DFT results

r2SCAN+rVV10 run on Si36N22C28H54 model of a-SiCN:H at 39 at% H, reaction Si-H + H2S → Si-SH + H2 of one molecule with one Si-H bond, at one 1.49 Å bond picked as typical, with the attacked Si bonded to H at 1.49, N at 1.74, N at 1.75 and C at 1.88 Å, and the leaving H to 1 Si, in the product (remark: the glass is a bond-switching model) finished: Bader charge on the attacked Si atom = 2.90 e, net atomic charge of the molecule's S from Bader analysis = -0.65 e
r2SCAN+rVV10 run on OSG network (SiCOH) of composition Si27C18O45H54 with 1.5 silicon atoms per CH3 group, reaction Si-CH3 + HBr → Si-Br + CH4 of one molecule with one Si-CH3 bond, TS structure, single representative site, starting from Si-C length 1.85 Å, attacked Si coordination 3 O + 1 C, leaving C coordination 3 H + 1 Si, angles at C of 108, 112 and 113 deg to the bond (remark: the glass is a bond-switching model; a higher saddle may lie on the way) finished: Bader charge on the attacked Si atom = 3.20 e, QTAIM charge of the leaving C atom = -0.57 e, net atomic charge of the molecule's Br from Bader analysis = -0.78 e, Bader charge on the transferred H atom = 0.16 e